{"compound": "Y2N", "space_group": "R-3m", "method": "optB86b-vdW", "formation energy [eV/atom]": -1.2}
{"compound": "Ba3LaAlGeO8", "space_group": "Pc", "method": "HSE06", "theoretical least direct gap [eV]": 5.66, "theoretical band gap with spin-orbit coupling [eV]": 5.56}
{"compound": "Ca3As2O6", "space_group": "P21/c", "system": "temperature: 300", "method": "PBEsol", "lattice thermal conductivity in its best direction at 300 K by the Boltzmann equation in PBEsol [W/(m K)]": 1.43, "mean lattice thermal conductivity with one isotope of each element at 300 K by the Boltzmann equation in PBEsol [W/(m K)]": 1.24, "share of the heat-carrying phonons' scattering that is by four-phonon collisions at 300 K by the Boltzmann equation in PBEsol [%]": 13.7, "free path beyond which half of the heat is carried at 300 K by the Boltzmann equation in PBEsol [nm]": 9.1, "lattice thermal conductivity along a at 300 K by the Boltzmann equation in PBEsol [W/(m K)]": 1.38, "lattice thermal conductivity along b at 300 K by the Boltzmann equation in PBEsol [W/(m K)]": 1.12}
{"compound": "La2Cu3Al5", "space_group": "P4mm", "method": "r2SCAN", "bulk modulus [GPa]": 88}
{"compound": "CuO (cupric oxide)", "space_group": "P42/mmc", "system": "temperature: 300, mass of: O, mass: 4.0", "method": "Boltzmann equation in r2SCAN+U, with O's mass set to 4", "remark": "without scattering by spins", "lattice thermal conductivity along b at 300 K by the Boltzmann equation in r2SCAN+U, with one element's mass changed [W/(m K)]": 99.89, "lattice thermal conductivity along c at 300 K by the Boltzmann equation in r2SCAN+U, with one element's mass changed [W/(m K)]": 49.05}
{"compound": "MgGeAs2", "space_group": "P-4m2", "method": "HSE06", "theoretical least direct gap [eV]": 0.26}
{"compound": "Ti3SnO8", "space_group": "Immm", "method": "B3LYP", "remark": "without LO-TO splitting", "highest zone-center phonon frequency [cm-1]": 789}
{"compound": "SnGeTeSe", "space_group": "Cm", "method": "r2SCAN", "density [g/cm³]": 5.82, "energy above competing phases [meV/atom]": 52, "cohesive energy [eV/atom]": 3.19}
{"compound": "BaY2Si2O8", "space_group": "P3", "method": "HSE06", "theoretical least direct gap [eV]": 4.67, "theoretical band gap with spin-orbit coupling [eV]": 4.65}
{"compound": "NaPtAlO4", "space_group": "Imma", "method": "r2SCAN", "theoretical band gap [eV]": 2.3}
{"compound": "Ca6SnO8", "space_group": "Fm-3m", "method": "HSE06", "theoretical band gap [eV]": 4.9}
{"compound": "NaTmZnS3", "space_group": "R3m", "method": "HSE06", "remark": "4f levels left out", "theoretical band gap [eV]": 3.2}